* rhombohedral Bi: r2SCAN+rVV10 mean Bi on-site force constant 76 N/m
* Al2PO7H3 in C2/m, monoclinic, CB electrons: r2SCAN with spin–orbit coupling Seebeck coefficient at 300 K and a carrier concentration of 1e+18 cm⁻³ -401 μV/K, Seebeck coefficient at 300 K and a carrier concentration of 1e+19 cm⁻³ -211 μV/K, Seebeck coefficient at 300 K and a carrier concentration of 1e+20 cm⁻³ -67 μV/K
* zircon ThGeO4, p-type carriers: HSE06 with spin–orbit coupling Seebeck coefficient at 300 K and a carrier concentration of 1e+18 cm⁻³ 713 μV/K, Seebeck coefficient at 300 K and a carrier concentration of 1e+19 cm⁻³ 515 μV/K, Seebeck coefficient at 300 K and a carrier concentration of 1e+20 cm⁻³ 320 μV/K, Seebeck coefficient at 300 K and a carrier concentration of 1e+21 cm⁻³ 143 μV/K
* herzenbergite (SnS), p-type carriers: r2SCAN with spin–orbit coupling (remark: The undoped crystal's own electrons and holes change the coefficient by 10 μV/K or more up to 10¹⁸ per cm³ at 900 K, and the second set's often at heavier doping and lower temperature too. Those values hang on the gap, and on giving electrons and holes the same relaxation time. r2SCAN usually makes a gap too narrow. HSE06 gives these bands a gap of 1.17 eV) Seebeck coefficient at 900 K and a carrier concentration of 1e+18 cm⁻³ 565 μV/K, Seebeck coefficient at 900 K and a carrier concentration of 1e+19 cm⁻³ 456 μV/K, Seebeck coefficient at 900 K and a carrier concentration of 1e+20 cm⁻³ 263 μV/K, Seebeck coefficient at 900 K and a carrier concentration of 1e+21 cm⁻³ 103 μV/K
* monticellite (MgCaSiO4), CB electrons: HSE06 with spin–orbit coupling largest ratio of power factor to scattering time at 300 K 2.8 ×10¹⁰ W/(m K² s), largest ratio of power factor to scattering time at 600 K 7.8 ×10¹⁰ W/(m K² s), largest ratio of power factor to scattering time at 900 K 14 ×10¹⁰ W/(m K² s)
* Lu2Ba3O7 in I4/mmm, tetragonal: r²SCAN (remark: has imaginary modes; without LO-TO splitting) ω_max(Γ) 529 cm^-1
* Hg3MgTe4 in I-42m, tetragonal: r2SCAN with spin–orbit coupling (remark: The undoped crystal's own electrons and holes change the coefficient by 10 μV/K or more up to 10¹⁸ per cm³ at 300 K, up to 10¹⁹ at 600 K and up to 10¹⁹ at 900 K, and the second set's often at heavier doping and lower temperature too. Those values, of which some even have their sign reversed, hang on the gap, and on giving electrons and holes the same relaxation time. r2SCAN usually makes a gap too narrow. HSE06 gives these bands a gap of 0.54 eV) intrinsic a-axis thermopower at 300 K -266 μV/K, intrinsic a-axis thermopower at 600 K -142 μV/K, intrinsic a-axis thermopower at 900 K -105 μV/K, intrinsic Seebeck coefficient along the c axis at 300 K -261 μV/K, intrinsic Seebeck coefficient along the c axis at 600 K -138 μV/K, intrinsic Seebeck coefficient along the c axis at 900 K -101 μV/K
* Ga2AuAgO4 in P-6m2, hexagonal: r²SCAN calculated min. direct gap 1.83 eV, calculated fundamental gap including spin–orbit effects 0.00 eV
* AlNaSe2 in I4/mcm, tetragonal, CB electrons: r2SCAN with spin–orbit coupling Seebeck coefficient at 300 K and a carrier concentration of 1e+18 cm⁻³ -298 μV/K, Seebeck coefficient at 300 K and a carrier concentration of 1e+19 cm⁻³ -124 μV/K, Seebeck coefficient at 300 K and a carrier concentration of 1e+20 cm⁻³ -32 μV/K
* Rh3SmC in Pm-3m, cubic, CB electrons: HSE largest ratio of power factor to scattering time at 300 K 0.71 ×10¹⁰ W/(m K² s), largest ratio of power factor to scattering time at 600 K 2.5 ×10¹⁰ W/(m K² s), largest ratio of power factor to scattering time at 900 K 4.8 ×10¹⁰ W/(m K² s)
* AuCuF5 in P-1, triclinic: r2SCAN and HSE06 static relative permittivity 4.7
* GaTlSe2 in I4/mcm, tetragonal: r2SCAN+rVV10 mean Tl on-site force constant 29 N/m, mean Ga on-site force constant 147 N/m, mean Se on-site force constant 104 N/m
* BiSr4SbO in I4mm, tetragonal, CB electrons: HSE06 with spin–orbit coupling largest ratio of power factor to scattering time at 300 K 3.1 ×10¹⁰ W/(m K² s), largest ratio of power factor to scattering time at 600 K 12 ×10¹⁰ W/(m K² s), largest ratio of power factor to scattering time at 900 K 25 ×10¹⁰ W/(m K² s)
* AlGaSr2S5 in Cmc21, orthorhombic: HSE ion-clamped dielectric constant 5.03, optical index n 2.24, optical birefringence 0.078, electronic zero-frequency reflectivity R(0) 0.147, electronic polarizability 27.4 Å³ per formula unit
* Bi6Ca4O13 in Amm2, orthorhombic, CB electrons: r2SCAN with spin–orbit coupling Seebeck coefficient at 300 K and a carrier concentration of 1e+18 cm⁻³ -545 μV/K, Seebeck coefficient at 300 K and a carrier concentration of 1e+19 cm⁻³ -346 μV/K, Seebeck coefficient at 300 K and a carrier concentration of 1e+20 cm⁻³ -147 μV/K, Seebeck coefficient at 300 K and a carrier concentration of 1e+21 cm⁻³ -22 μV/K
* B20 RhGe in P213, cubic, CB electrons: HSE06 with spin–orbit coupling Seebeck coefficient at 900 K and a carrier concentration of 1e+18 cm⁻³ 32 μV/K, Seebeck coefficient at 900 K and a carrier concentration of 1e+19 cm⁻³ 31 μV/K, Seebeck coefficient at 900 K and a carrier concentration of 1e+20 cm⁻³ 25 μV/K, Seebeck coefficient at 900 K and a carrier concentration of 1e+21 cm⁻³ -36 μV/K